Computed values

| Crystal | Space group | Functional | Resistivity rise at 300 K [% per K] | Resistivity at 77 K [μΩ cm] | Resistivity of 8nm wire along best of three axes at 300 K [μΩ cm] | Current weighted mean free path at 300 K [nm] | Drude lifetime at 300 K [fs] | Electronic thermal conductivity by Wiedemann Franz at 300 K [W/(m K)] |
|---|---|---|---|---|---|---|---|---|
| Hf5Si3 | P63/mcm, hexagonal | r2SCAN meta-GGA | 0.36 | 6.0 | 34 | 6.6 | 15 | 20 |
| CsCl-type PdSc | - | r2SCAN meta-GGA | 0.35 | 2.2 | 16 | 7.7 | 9.9 | 68 |